formula & space group & case & theory & remark & result \\
\hline
Al$_{3}$Ni$_{2}$Pt & P4/mmm, No. 123 & substitutional Cd on the Al site (Cd$_{\mathrm{Al}}$) (14-fold site), site fraction 1/12 & GGA-PBEsol & doubtful & substitution energy E$_{sub}$ 1.48 eV \\
Sn$_{2}$Ge$_{13}$Si & Cm, No. 8 & neutral Ge vacancy (V$_{\mathrm{Ge}}$) (site 11 of 13), pure-element reservoirs, 32-atom supercell & HSE & doubtful: it includes the strain energy of another functional's geometry & formation enthalpy 2.06 eV \\
CsTaSBr4 & C2 & - & GGA-PBEsol & - & static dielectric constant κ 7.3 \\
Ni$_{2}$Co & I4$_{1}$/amd, No. 141 & (001) surface plane, 15.5 Å slab & r²SCAN & - & average nearest-neighbor distance 2.424 Å; slab thickness between the outermost nuclei 13.73 Å; shortest nearest-neighbor distance 2.406 Å \\